DFT results

## K2AgFeCl6 in P21/c
r2SCAN with spin–orbit coupling results
iron orbital moment m_orb for the [1 0 0.07] spin direction: 0.027 Bohr magnetons
Fe orbital magnetic moment (spin quantization axis along b): 0.028 Bohr magnetons

## Mg2FePd9 in P4/mmm
r2SCAN with spin–orbit coupling results
m_L(Fe) with spins along the a direction: 0.059 Bohr magnetons

## K2VF5·H2O in C2/c
r2SCAN with spin–orbit coupling results
vanadium orbital moment m_orb for the [1 0 −0.78] spin direction: -0.041 Bohr magnetons
vanadium orbital moment m_orb for the [0.58 0 1] spin direction: -0.038 Bohr magnetons

## Fe2RhCu in I4/mmm
r2SCAN with spin–orbit coupling results
orbital moment of Fe for c-axis magnetisation: 0.062 Bohr magnetons
orbital moment of Rh for c-axis magnetisation: 0.056 Bohr magnetons
orbital moment of Cu for c-axis magnetisation: 0.006 Bohr magnetons
m_L(Fe) with spins along the a direction: 0.055 Bohr magnetons
m_L(Rh) with spins along the a direction: 0.053 Bohr magnetons
m_L(Cu) with spins along the a direction: 0.007 Bohr magnetons